formula, space group, case, method, result
Ag2CdSe3SiTe, "P1, No. 1", (1 0 1) face, DFT (r2SCAN), surface energy per unit area 0.29 J m⁻²
B2Ru3Y, "P6/mmm, No. 191", (11-20) face, DFT (r2SCAN), surface energy per unit area 2.31 J m⁻²
NaEuIrH6, F-43m, -, DFT (r2SCAN), enthalpy of formation -0.64 eV per atom
FHMgO, "Pnma, No. 62", -, r²SCAN+rVV10, enthalpy of formation -2.67 eV per atom